Calculated properties

| Formula | Symmetry | Case | Theory | Remark | Substitution energy E_sub [eV] |
|---|---|---|---|---|---|
| Nb₅Cu₄Si₄ (niobium copper silicide) | I4/m, tetragonal | Ag at the Cu position, substitution level 1/12 | LDA | doubtful: it includes the strain energy of another functional's geometry | 0.91 |
| CrGaF4 | C2/c | Zn substituting for Ga, 1 in 6 | r²SCAN+rVV10 | doubtful: it includes the strain energy of another functional's geometry | 0.87 |
| chalcopyrite-type CuPN₂ | - | Sc at the Cu position, substitution level 1/8 | SCAN+rVV10 | doubtful: it includes the strain energy of another functional's geometry | 0.34 |
| AlB₆N₇ | C2, monoclinic | In at the B position (site 3 of 3), substitution level 1/24 | PET-OMat-S (machine-learned potential) | doubtful: the cell isn't fully relaxed | 7.11 |
| cubic CaSiO3 perovskite | Pm-3m | Sb substituting for Ca, 1 in 8 | rMS-RPBEl | doubtful: it includes the strain energy of another functional's geometry | 8.82 |
| Ti-Cu-Al compound TiCu₂Al | Fm-3m, cubic | Cd at the Al position, substitution level 1/8 | r2SCAN | - | 0.97 |
| LaIrPdAs₂ (lanthanum iridium palladium arsenide) | P4/nmm, tetragonal | Sn at the As position (5-fold site), substitution level 1/16 | PET-OMAD-S (machine-learned potential) | - | 0.22 |
| ullmannite-type IrSbSe | - | Fe at the Ir position, substitution level 1/8 | LDA | doubtful: it includes the strain energy of another functional's geometry | 1.11 |
| Fe3O4 | Amm2 | Zr substituting for Fe (site 1 of 2), 1 in 18 | vdW-DF2 | doubtful: it includes the strain energy of another functional's geometry | -6.44 |
| β-niobium subcarbide | P-31m, trigonal | Ag at the Nb position, substitution level 1/18 | PET-MAD-S 1.6 (machine-learned potential) | - | 3.06 |
| rock-salt potassium hydride | - | Cs at the K position, substitution level 1/16 | PET-OMAD-S (machine-learned potential) | - | 0.20 |
| ordered Sn₀.₅Ge₀.₂₅Si₀.₂₅ | I2₁2₁2₁, orthorhombic | Sb at the Sn position (next to 2 Ge and 2 Sn), substitution level 1/16 | LDA | doubtful | 0.40 |
| HfPtAl | P-62c | Au substituting for Pt (9-fold site), 1 in 12 | r2SCAN | - | 1.50 |
| Ba-Pd-Sn-Bi compound Ba₂Pd₄Sn₃Bi | P-4m2, tetragonal | Mg at the Sn position (4-fold site), substitution level 1/9 | PBEsol | - | 0.24 |
| CuAu-type copper indium sulfide | - | Co at the In position, substitution level 1/8 | r2SCAN | - | 0.84 |
| LaBS₃ | C2/m, monoclinic | Si at the B position, substitution level 1/8 | r²SCAN+D4+SOC | - | 0.90 |
| Ti-Pd compound TiPd₂ | I4/mmm, tetragonal | In at the Ti position, substitution level 1/9 | PET-MAD-S 1.6 (machine-learned potential) | - | 0.53 |
| Rh-Cu compound RhCu₈ | I4/mmm, tetragonal | Li at the Cu position (next to 10 Cu and 2 Rh), substitution level 1/24 | PET-OMAD-S (machine-learned potential) | - | -0.19 |
| rocksaline MgMoN₂ | - | Cr at the Mg position, substitution level 1/8 | HSE06 | doubtful: it includes the strain energy of another functional's geometry | 1.97 |
| IrAgCu6 | P4/mmm | Cd substituting for Ag, 1 in 4 | PET-MAD-S 1.6 (machine-learned potential) | - | 0.05 |
| fluorite-type PtSn2 | Fm-3m | Ca substituting for Pt, 1 in 8 | PET-OMat-S (machine-learned potential) | - | 1.94 |
| CaNiAsN | P4/nmm, tetragonal | Sr at the Ca position, substitution level 1/8 | PET-OMAD-S (machine-learned potential) | - | 0.23 |
| Ta-Cu-Al compound TaCuAl₆ | P4/mmm, tetragonal | Mn at the Cu position, substitution level 1/4 | PBEsol | - | -1.22 |
| zinc-blende gallium(III) phosphide | F-43m, cubic | Br at the P position, substitution level 1/16 | SevenNet-0 (machine-learned potential) | - | 0.11 |
| Ba2SrCa | Cm | Hf substituting for Ca, 1 in 9 | PET-OMat-S (machine-learned potential) | - | 2.58 |
| Zr-Pd-Al compound Zr₃Pd₂Al | P4/mmm, tetragonal | Ta at the Zr position (next to 4 Al, 4 Pd and 4 Zr), substitution level 1/12 | MACE-MPA-0 (machine-learned potential) | - | 0.80 |
| Y₈AuGe₅ (yttrium gold germanide) | I-4, tetragonal | As at the Ge position (site 1 of 2), substitution level 1/10 | rev-vdW-DF2 | doubtful: it includes the strain energy of another functional's geometry | -1.11 |
| In₄GaBAs₆ | P1, triclinic | Si at the B position, substitution level 1/4 | PBEsol | doubtful | -1.45 |
| Y-Ir-Rh compound Y₂IrRh | P4/mmm, tetragonal | Pt at the Rh position, substitution level 1/8 | r2SCAN | - | -0.78 |
| VMoN₂ (vanadium molybdenum nitride) | P-6m2, hexagonal | Ta at the vanadium position, substitution level 1/9 | PET-OMat-S (machine-learned potential) | - | 0.35 |
| Ga4TeSe3 | Pmn21 | Bi substituting for Te, 1 in 4 | r²SCAN+D3(BJ) | doubtful | 1.55 |
| Y₅SbSe₄ | C2/m, monoclinic | Cl at the Se position (site 2 of 2), substitution level 1/20 | HSE06 | doubtful: it includes the strain energy of another functional's geometry | 1.53 |